Q: What does r²SCAN give for the (110) facet of half-Heusler HfPtPb in F4̄3m (4.5 Å film)?
A: The specific surface energy is 1.42 J m-2.

Task: estimate the PET-MAD-S 1.6+D3(BJ) (machine-learned potential) result for the (010) surface of CdZn3S3Te in Cm (7.9 Å film).
Answer: specific surface energy 0.37 J m-2

Q: What does r2SCAN+D3(BJ)-ATM give for the (101̄0) facet of CaCuBi in P6̄2m (6.2 Å film)?
A: The specific surface energy is 0.96 J m-2.

Task: estimate the r²SCAN result for the (001) facet of Li₉BiSb₂ in Immm (13.9 Å film).
Answer: specific surface energy 0.56 J m-2

Q: What does PET-OMAD-S (machine-learned potential) give for the (101̄0) facet of Nb₃CN₂ in P6̄2m (4.4 Å film)?
A: The specific surface energy is 2.72 J m-2.

Task: estimate the PET-MAD-S 1.6 (machine-learned potential) result for the (112̄0) facet of Ti₃VAl₂N₂ in P3m1 (5.9 Å film).
Answer: specific surface energy 2.40 J m-2

Task: estimate the PET-OMAD-S (machine-learned potential) result for the (112̄0) facet of InAlTe₂ in R3m (10.1 Å film).
Answer: specific surface energy 0.30 J m-2

Task: estimate the r2SCAN+D3(BJ)-ATM result for the (112̄0) facet of Cd₃HgZnS₅ in R3m (8.1 Å film).
Answer: specific surface energy 0.47 J m-2

Task: estimate the r2SCAN+SOC result for the (110) facet of CaInClBr₂ in Cmcm (12.2 Å film) (remark: doubtful: it includes the strain energy of another functional's geometry).
Answer: specific surface energy 0.27 J m-2

Q: What does AM05 give for the (001) facet of CaLa₄N₄ in I4/m (5.3 Å film) (remark: doubtful: it includes the strain energy of another functional's geometry)?
A: The specific surface energy is 0.51 J m-2.

Q: What does HSE06 give for the (010) surface of Zr6C5O in C2/m (4.9 Å film) (remark: doubtful: it includes the strain energy of another functional's geometry)?
A: The specific surface energy is 4.12 J m-2.

Q: What does HSE12 give for the (110) facet of WCr in Pm3̄m (10.6 Å film) (remark: doubtful: it includes the strain energy of another functional's geometry)?
A: The specific surface energy is 4.07 J m-2.

Task: estimate the r²SCAN result for the (112̄0) facet of Al₂PAs in R3̄m (5.4 Å film).
Answer: specific surface energy 0.93 J m-2

Q: What does GGA-PBEsol give for the (100) facet of Sr₂Pd in I4/mcm (14.9 Å film)?
A: The specific surface energy is 0.41 J m-2.

Task: estimate the HSE06 result for the (110) facet of Ag₂PbBr₄ in C2/m (12.7 Å film) (remark: doubtful: it includes the strain energy of another functional's geometry).
Answer: specific surface energy 0.12 J m-2

Task: estimate the r2SCAN+SOC result for the (110) surface of VWMoRu in F-43m (8.7 Å film).
Answer: specific surface energy 2.93 J m-2

Task: estimate the r²SCAN result for the (100) facet of SrMg₂Zn₂ in I4/mmm (8.8 Å film).
Answer: specific surface energy 0.81 J m-2

Q: What does GGA-PBEsol give for the (100) facet of Ba₂IrO₄ in I4/mmm (4.0 Å film)?
A: The specific surface energy is 0.80 J m-2.

Q: What does PBEsol+SOC give for the (110) surface of Nd2Cu2Cd in Cmmm (4.0 Å film)?
A: The specific surface energy is 1.14 J m-2.

Task: estimate the HSEsol result for the (010) surface of MgCdHgTe3 in Cm (4.6 Å film) (remark: doubtful: it includes the strain energy of another functional's geometry).
Answer: specific surface energy 0.24 J m-2

Q: What does MACE-MPA-0 (machine-learned potential) give for the (100) facet of Ni₅Al₃ in Pbam (12.4 Å film)?
A: The specific surface energy is 2.26 J m-2.

Task: estimate the GGA-PBEsol result for the (110) facet of NiCuTe in F4̄3m (6.1 Å film).
Answer: specific surface energy 0.95 J m-2

Task: estimate the r²SCAN result for the (100) facet of ZnSeF in C2 (6.8 Å film).
Answer: specific surface energy 0.18 J m-2

Task: estimate the SevenNet-l3i5 (machine-learned potential) result for the (110) facet of YTaN₂O in Pmc2₁ (9.4 Å film).
Answer: specific surface energy 1.21 J m-2